DFT results

HISS+SOC gives fluorite-type PtSn2 (under biaxial strain of +1.5% in the (111) plane, other dimensions fixed) a DOS within ~0.2 eV of EF of 0.281 states/eV per atom, an average Fermi velocity of 9.594 10⁵ m/s, an elastic strain energy of 7.994 meV/atom and an avg. in-plane stress (+ = tension) of 3.663 GPa.
HSE06 predicts that Heusler Ni2CuSn (uniaxial strain ε = +3% along [110]) has a DOS within ~0.2 eV of EF of 0.393 states/eV per atom, an average Fermi velocity of 8.213 10⁵ m/s, an elastic strain energy of 2.501 meV/atom and a uniaxial stress σ (positive in tension) of -0.241 GPa.
PBEsol predicts that YLuTi2O6 (space group #164) (fixed YLuAl2O6 cell) has a DOS within ~0.2 eV of EF of 0.476 states/eV per atom, a spin polarisation of the electronic states near the Fermi level of 40.02 % and a highest spin moment of any atom of 0.164 μB.
WC predicts that LaY4 (space group Cmmm) has a DOS within ~0.2 eV of EF of 1.734 states/eV per atom.
HSE06 predicts that CoNi5Si3 (space group #119) (fixed CoPt5Si3 cell) has a DOS within ~0.2 eV of EF of 0.281 states/eV per atom.
HISS predicts that Ni2AuZn (space group #123) (at a pressure of 7.5 GPa) (remark: doubtful: the cell isn't fully relaxed) has a DOS within ~0.2 eV of EF of 0.251 states/eV per atom, a spin polarisation of the electronic states near the Fermi level of -13.19 % and a highest spin moment of any atom of 0.994 μB.
PBEsol+SOC predicts that Lu2FeO4 (space group #139) (fixed La2FeO4 cell) has a DOS within ~0.2 eV of EF of 0.313 states/eV per atom, a highest spin moment of any atom of 2.763 μB and a maximum magnitude of the site-projected orbital moment of 0.042 μB.
PBEsol predicts that Hf2Co7 (space group #12) has a DOS within ~0.2 eV of EF of 1.414 states/eV per atom, a spin polarisation of the electronic states near the Fermi level of -55.09 % and a highest spin moment of any atom of 1.194 μB.
PBEsol predicts that RuPt4NiSi4 (space group #38) (uniaxial strain ε = +0.5% along [100]) has a DOS within ~0.2 eV of EF of 0.471 states/eV per atom, an elastic strain energy of 0.205 meV/atom and a uniaxial stress σ (positive in tension) of 0.958 GPa.
LDA gives HfZrTa2NbC5 (space group #44) (+1.5% biaxial strain parallel to (001)) a DOS within ~0.2 eV of EF of 0.322 states/eV per atom.
mBEEF gives CoPd2 (space group I4/mmm) a DOS within ~0.2 eV of EF of 0.654 states/eV per atom, an average Fermi velocity of 5.000 10⁵ m/s, a spin polarisation of the electronic states near the Fermi level of -49.64 % and a highest spin moment of any atom of 2.194 μB.
HSE06 predicts that MnCo3Pd2Ni2 (space group #115) has a DOS within ~0.2 eV of EF of 0.377 states/eV per atom, a spin polarisation of the electronic states near the Fermi level of -40.45 % and a highest spin moment of any atom of 4.027 μB.